Computed values

According to r2SCAN, the 119Sn Mössbauer spectrum of CaSnWO6 (P-31c) has an isomer shift against CaSnO3 or SnO2 (Sn) of 0.12 mm/s, a quadrupole splitting (Sn) of -0.27 mm/s, a field gradient Vzz (Sn) of 3.20 ×10²¹ V/m² and a field gradient's asymmetry (Sn) of 0.00.
According to r2SCAN, the 119Sn Mössbauer effect in Ti₃Sn (Cmcm, no. 63) has an isomer shift against CaSnO3 or SnO2 (Sn) of 1.51 mm/s, a quadrupole splitting (Sn) of -0.24 mm/s, a field gradient Vzz (Sn) of 2.86 ×10²¹ V/m² and a field gradient's asymmetry (Sn) of 0.01.
According to r²SCAN+rVV10, the 119Sn Mössbauer effect in SnF₄ (Cmmm, no. 65) has an isomer shift against CaSnO3 or SnO2 (Sn) of -0.10 mm/s, a quadrupole splitting (Sn) of 2.17 mm/s, a field gradient Vzz (Sn) of -23.3 ×10²¹ V/m² and a field gradient's asymmetry (Sn) of 0.89.
At the r2SCAN level, the 119Sn Mössbauer spectrum of Zr4Sn2CN (P-3m1) shows an isomer shift against CaSnO3 or SnO2 (Sn) of 2.04 mm/s, a quadrupole splitting (Sn) of 2.40 mm/s, a field gradient Vzz (Sn) of -28.9 ×10²¹ V/m² and a field gradient's asymmetry (Sn) of 0.00.
At the r2SCAN level, the 119Sn Mössbauer effect in Mg₃Au₄Sn (Im3̄m, no. 229) shows an isomer shift against CaSnO3 or SnO2 (Sn) of 2.00 mm/s and a quadrupole splitting (Sn) of 0.00 mm/s.
According to r2SCAN, the 119Sn Mössbauer effect in CaNi₄Sn (F4̄3m, no. 216) has an isomer shift against CaSnO3 or SnO2 (Sn) of 1.79 mm/s and a quadrupole splitting (Sn) of 0.00 mm/s.
According to r2SCAN, the 119Sn Mössbauer spectrum of LaPd5Sn2 (Immm) has an isomer shift against CaSnO3 or SnO2 (Sn) of 1.75 mm/s, a quadrupole splitting (Sn) of -1.20 mm/s, a field gradient Vzz (Sn) of 13.5 ×10²¹ V/m² and a field gradient's asymmetry (Sn) of 0.65.
At the r2SCAN level, the 119Sn Mössbauer effect in Sc₄SnC₂S (P6̄m2, no. 187) shows an isomer shift against CaSnO3 or SnO2 (Sn) of 2.24 mm/s, a quadrupole splitting (Sn) of 3.16 mm/s, a field gradient Vzz (Sn) of -38.2 ×10²¹ V/m² and a field gradient's asymmetry (Sn) of 0.00.